With r2SCAN+U+rVV10, we obtain for Cs2KFeCl6 in Fm-3m an energy offset ΔE to the next same-spin valence band of 0.00 eV.
With r2SCAN+U, we obtain for NbMo2O6 in P42nm an energy offset ΔE to the next same-spin valence band of 0.57 eV.
Calculations on Gd2Sn2O7 in Fd-3m with r2SCAN meta-GGA yield an energy offset ΔE to the next same-spin valence band of 0.00 eV.
Calculations on Na2FeCl2F4 in C2/m with r2SCAN+U yield an energy offset ΔE to the next same-spin valence band of 0.31 eV.
Calculations on Cs6ZnFeO5 in Cm with r2SCAN+U+rVV10 yield an energy offset ΔE to the next same-spin valence band of 0.10 eV.
Calculations on Mn3SnCl8 in R-3m with r2SCAN+U+rVV10 yield an energy offset ΔE to the next same-spin valence band of 0.06 eV.
Calculations on AgCrTe2 in R3m with r2SCAN+rVV10 yield an energy offset ΔE to the next same-spin valence band of 0.00 eV.
Calculations on Bi2NiScO6 in Pc with r2SCAN+U yield an energy offset ΔE to the next same-spin valence band of 0.08 eV.
Calculations on BaHoCo4O7 in Cmc2_1 with r2SCAN+U yield an energy offset ΔE to the next same-spin valence band of 0.00 eV.
Calculations on Cs4CeY3S8 in R-3m with r2SCAN+rVV10 yield an energy offset ΔE to the next same-spin valence band of 2.03 eV and an absolute energy difference between the majority- and minority-spin VBMs of 2.00 eV.
Calculations on CaVAs2O7 in P2_1/c with r2SCAN+U yield an energy offset ΔE to the next same-spin valence band of 0.00 eV.
With r2SCAN+U+rVV10, we obtain for Mn(NH3)2I2 in C2/m an energy offset ΔE to the next same-spin valence band of 0.28 eV.
Calculations on Gd2PbAt2 in P-3m1 with r2SCAN+rVV10 yield an energy offset ΔE to the next same-spin valence band of 0.00 eV.
With r2SCAN+U, we obtain for wolframite-type MnMoO4 in P2/c an energy offset ΔE to the next same-spin valence band of 0.00 eV.
Calculations on RhRuF6 in P312 with r2SCAN meta-GGA yield an energy offset ΔE to the next same-spin valence band of 0.01 eV.
Calculations on NpNbO4 in C2/c with r2SCAN meta-GGA yield an energy offset ΔE to the next same-spin valence band of 0.00 eV.